| crystal | symmetry | case | method | remark | computed band-gap energy [eV] |
|---|---|---|---|---|---|
| collinsite (Ca₂Mg(PO₄)₂·2H₂O) | - | - | hybrid DFT (HSE06) | - | 7.40 |
| GaAsO₃ | R3̄ | - | DFT (r2SCAN) | - | 4.20 |
| sodium terbium oxide NaTbO₂ | I4₁/amd | - | hybrid DFT (HSE06) | 4f levels left out | 5.75 |
| Fe3GeN | I4/mcm | no spin | DFT (r2SCAN) | - | 0.00 |
| intermetallic HfAuGa | F4̄3m | - | r²SCANh | - | 1.05 |
| potassium hafnium sulfide K₂HfS₃ | P6₃/mcm | - | hybrid DFT (HSE06) | - | 2.02 |
| wurtzite-derived Mg₂SbN₃ | - | - | r²SCANh | - | 2.70 |
| Tl₂Mg(CO₃)₂ | R3̄ | - | hybrid DFT (HSE06) | - | 3.58 |